Crystal & Symmetry & Functional & Remark & Mixing enthalpy with respect to P-62m LaCO3F and P-62m YCO3F [meV per atom] \\
\hline
orthorhombic YLa2C3O9F3 & Amm2 & SevenNet-0 (machine-learned potential) & doubtful: the cell and its end members may not have kept one structure & 5.978 \\